First-principles data

Crystal; Symmetry; Case; Functional; Result; experiment
β-HgS; F-43m; -; DFT-PBEsol; "lattice constant a 5.896 Å; density 7.540 g/cm³; mean distance to the nearest neighbour 2.553 Å"; a = 5.815 Å (zincblende), density 7.73 g/cm³ (cubic, black, 293 K)
Al3CuNi; No. 156; under an applied pressure of 5 GPa; DFT-PBEsol; "lattice constant a 4.012 Å; lattice constant c 4.832 Å; density 5.010 g/cm³; mean distance to the nearest neighbour 2.398 Å; shortest distance from Ni to its first shell of neighbours 2.378 Å; longest distance from Ni to its first shell of neighbours 2.712 Å"; -
Mn2CrBa3O9; No. 160; -; PBE+U; "lattice constant a 5.729 Å; lattice constant c 21.38 Å"; -
AlMnCu2O5; No. 194; -; PBE+U; "lattice constant a 3.151 Å; lattice constant c 22.72 Å"; -
Y2La2N3F3; No. 6; -0.8% [001] uniaxial strain; DFT-PBE; "lattice constant a 6.522 Å; lattice constant b 3.742 Å; lattice constant c 7.087 Å; density 5.334 g/cm³; mean distance to the nearest neighbour 2.331 Å; shortest distance from F to its first shell of neighbours 2.284 Å"; -
ordered Na0.5Li0.5Cl0.5I0.5; No. 160; under an applied pressure of 2 GPa; DFT-PBE; "lattice constant a 4.047 Å; lattice constant c 19.89 Å; density 3.396 g/cm³; mean distance to the nearest neighbour 2.774 Å"; -
AlGaO3; No. 148; -; DFT-PBEsol; "lattice constant a 4.884 Å; lattice constant c 13.25 Å; density 5.267 g/cm³; mean distance to the nearest neighbour 1.883 Å"; -
Mn3Ir; P63/mmc; -; DFT-PBE; "lattice constant a 5.167 Å; lattice constant c 4.040 Å; density 12.69 g/cm³; mean distance to the nearest neighbour 2.460 Å; shortest distance from Mn to its first shell of neighbours 2.424 Å; longest distance from Mn to its first shell of neighbours 2.743 Å"; Mn3Ir (L12 (AuCu3 type), Pm-3m): density 11070 kg/m³, or 11.07 g/cm³
TaNbO5; I4mm; -; DFT-PBE; "lattice constant a 5.273 Å; lattice constant c 9.624 Å; density 4.392 g/cm³; mean distance to the nearest neighbour 1.915 Å"; -
TlW3O9; No. 183; -; DFT-PBE; "lattice constant a 7.480 Å; lattice constant c 3.847 Å; density 8.017 g/cm³; mean distance to the nearest neighbour 2.016 Å; shortest distance from Tl to its first shell of neighbours 3.097 Å; longest distance from Tl to its first shell of neighbours 3.097 Å"; -
ScAlO3; Cm; -2% biaxial strain in the (100) plane; DFT-PBE; "lattice constant a 12.91 Å; lattice constant b 3.078 Å; lattice constant c 5.843 Å; density 3.541 g/cm³; mean distance to the nearest neighbour 1.872 Å; shortest distance from O to its first shell of neighbours 1.800 Å"; unstrained ScAlO3 (perovskite, Pnma): density 4.28 g/cm³
Sn4CdS5; No. 139; +1.5% equibiaxial strain in (001); DFT-PBEsol; "lattice constant a 4.097 Å; lattice constant c 28.23 Å; density 5.240 g/cm³; mean distance to the nearest neighbour 2.676 Å; shortest distance from Cd to its first shell of neighbours 2.600 Å; longest distance from Cd to its first shell of neighbours 2.897 Å"; -